Simulation summary

Crystal & Space group & Method & Result \\
\hline
Na$_{4}$GaICl$_{4}$ & C2/m, No. 12 & r²SCAN & mean interatomic distance between iodine and its 6 nearest neighbouring atoms 3.106 Å; mean interatomic distance between chlorine and its 6 nearest neighbouring atoms 2.911 Å \\
Rb$_{2}$NaInI$_{2}$Cl$_{2}$ & P2/m, No. 10 & HSE06 & mean interatomic distance between iodine and its 6 nearest neighbouring atoms 3.424 Å; mean interatomic distance between chlorine and its 6 nearest neighbouring atoms 3.416 Å \\
ordered Fr$_{2}$KI$_{2.5}$Br$_{0.5}$ & C2/m, No. 12 & r²SCAN & mean interatomic distance between iodine and its 6 nearest neighbouring atoms 3.799 Å; mean interatomic distance between bromine and its 6 nearest neighbouring atoms 3.768 Å \\
Sr$_{6}$Bi$_{3}$I$_{2}$Br & C2/m, No. 12 & HSE06 & mean interatomic distance between iodine and its 6 nearest neighbouring atoms 3.604 Å; mean interatomic distance between bromine and its 6 nearest neighbouring atoms 3.554 Å \\